We ran r2SCAN on Mo3NiB3 (Cmcm, No. 63) and found that its spectral width of the hyperbolic region is 0.00 eV, its metric chroma (C*) is 6, its CIELAB lightness is 81, its a* is -1, its b* component in CIE L*a*b* color space is 6 and its minimum plasma frequency over polarization directions is 3.53 eV. When InSb2S4I (C2/m, No. 12) is calculated with r2SCAN+rVV10, the formation enthalpy is -0.47 eV per atom. When Li2SiN2 (P-3m1) is calculated with HSE06, the theoretical lowest direct bandgap is 4.31 eV and the mass density is 3.00 g cm⁻³. When SbCl3 (P63/m) is calculated with LDA, the 1/α at 30.4 nm (TDDFT) is 163.6 nm, the 1/α at 58.4 nm (TDDFT) is 15.5 nm, the R(30.4 nm) from TDDFT is 0.18 %, the R(58.4 nm) from TDDFT is 5.4 % and the ratio of the absorption depth at 30.4 nm to that at 58.4 nm is 10.5. When LiAlF4 (Cmc2_1, No. 36) is calculated with HSE06, the theoretical bandgap energy is 9.66 eV. We ran r2SCAN on BaCuSn2 (Cmcm, No. 63) and found that its V/N is 27.4 A^3/atom. When MgAuGa (P-62m, No. 189) (wavelength: 633, thickness: 10) is calculated with PBEsol, the metric chroma (C*) is 2, the solar absorption efficiency of a flat surface is 27 %, the luminous transmittance in daylight (10 nm film) is 19 %, the spectral width of the hyperbolic region is 0.00 eV, the reflectance difference between polarizations at 633 nm is 19 points and the average 400–700 nm optical absorption per particle volume for a small spherical nanoparticle in water is 11.5 μm² per μm³. When Ga2Ti7O6 (C2/m, No. 12) is calculated with r2SCAN+rVV10, the formation enthalpy is -2.40 eV per atom. When TaS (P-6m2) is calculated with PBEsol, the formation enthalpy is -0.85 eV per atom. When BeHI (P2_12_12_1, No. 19) is calculated with r2SCAN+rVV10, the net spin moment is 0.00 μB/atom. When Sm2VO4(PO4) (C2/m) (temperature: 300, mass of: V, mass: 181.0) is calculated with Boltzmann equation in r2SCAN, with V's mass set to 181, the directionally averaged κL at room temperature from the r2SCAN phonon BTE with one element's mass altered is 6.70 W/(m K), the largest eigenvalue of κ_lat (r2SCAN, phonon BTE, T = 300 K, one element's mass altered) is 8.30 W/(m K), the minimum over directions of the lattice thermal conductivity κl at room temperature from r2SCAN Boltzmann transport with mass substitution on one element is 5.52 W/(m K), the κ_lat anisotropy ratio (max/min) at room temperature from the r2SCAN phonon BTE with mass substitution on a single element is 1.50, the κ_lat (avg., isotopically pure, 300 K, r2SCAN-BTE, mass of one element modified) is 6.75 W/(m K) and the mean fractional linewidth ⟨Γ/ω⟩ at room temperature from the phonon BTE (r2SCAN, one element assigned a different mass) is 1.5 %. We ran HSE06 on CsLiThTe3 (Cmcm, No. 63) and found that its theoretical bandgap energy is 2.38 eV. When MgAl2 (Immm) is calculated with PBEsol with the coupling to phonons, the γ is 4.29 mJ/(mol K²). We ran r2SCAN on cubic TlCdF3 and found that its formation enthalpy is -2.25 eV per atom. When CoSn3PO4 (R3m) is calculated with r2SCAN+rVV10, the net spin moment is 0.00 μB/atom. We ran r2SCAN on CaAu (Cmcm, No. 63) and found that its mass density is 7.83 g cm⁻³ and its Fermi-level density of states is 0.64 per eV per atom. When PbBi4Te7 (P-3m1, No. 164) is calculated with rev-vdW-DF2, the mass density is 7.71 g cm⁻³ and the decomposition energy (negative if stable) is 3 meV atom⁻¹. Experimentally, it has a density of 7.89 g/cm³ (kochkarite, calculated from X-ray cell). We ran r2SCAN+rVV10 on Ca7Zn4Ga4 (Imm2, No. 44) and found that its net spin moment is 0.00 μB/atom. When TeO3 (R-3c, No. 167) is calculated with r2SCAN+rVV10, the mass density is 6.42 g cm⁻³, the decomposition energy (negative if stable) is -74 meV atom⁻¹ and the crystal binding energy relative to isolated atoms is 3.78 eV per atom. In the lab, TeO3 (R-3c) shows a density of 5.07 g/cm³. When BIBO (BiB3O6) is calculated with r2SCAN, the mass density is 4.93 g cm⁻³, the decomposition energy (negative if stable) is 12 meV atom⁻¹ and the crystal binding energy relative to isolated atoms is 6.09 eV per atom. In experiments on it, the density is 5.033 g/cm³ (α, single crystal). We ran HSE06 on Li2TiSe3 (C2/m) and found that its theoretical lowest direct bandgap is 1.28 eV. When Na3LuF6 (Cm, No. 8) is calculated with r2SCAN+rVV10, the formation enthalpy is -3.52 eV per atom. When Yb3Rh3Ga8 (Immm) is calculated with PBEsol, Reuss's bound at 300 K, the Reuss-averaged bulk modulus at room temperature (PBEsol) is 86.9 GPa. When Sr2ZnN2 (I4/mmm, No. 139) is calculated with r2SCAN+rVV10, the energy separation between the highest and second-highest valence bands at the VBM k-point is 0.00 eV, the minimum interband spacing to the next-higher band over near-edge electron states is 1.31 eV, the smallest energy separation to the next band among states near the valence band maximum is 0.00 eV and the electron DOS effective mass m*_DOS (limited) is 0.51 m_e. We ran r2SCAN on Nb12SnGeSb2 (Fm-3, No. 202) and found that its rigidity modulus is 68 GPa and its tensile modulus is 182 GPa. We ran PBEsol on IrPd3Pt4P (Cmcm) and found that its formation enthalpy is -0.18 eV per atom. When AlVO4 (Cmcm) is calculated with r2SCAN, the V/N is 10.8 A^3/atom. We ran r2SCAN on MoO3 (P31c, No. 159) and found that its mass density is 3.94 g cm⁻³, its decomposition energy (negative if stable) is 11 meV atom⁻¹ and its crystal binding energy relative to isolated atoms is 5.60 eV per atom. Measurements on MoO3 (orthorhombic, Pnma) find a density of 4.71 g/cm³. Measurements on MoO3 (rhombic, Pnma) find a cohesive energy of 5.5367 eV per atom (0 K). When CsRb2VO4 (I-42m, No. 121) is calculated with r2SCAN, the V/N is 21.8 A^3/atom. We ran r2SCAN+rVV10 on TlC2O2 (Fmm2, No. 42) and found that its net spin moment is 0.00 μB/atom. We ran r2SCAN+rVV10 on CsPbClF2 (Cm, No. 8) (remark: without LO-TO splitting) and found that its highest-frequency Γ mode without LO–TO splitting is 181 cm⁻¹. We ran r2SCAN on KAg2PS4 (I-42m, No. 121) (remark: without LO-TO splitting) and found that its highest-frequency Γ mode without LO–TO splitting is 523 cm⁻¹.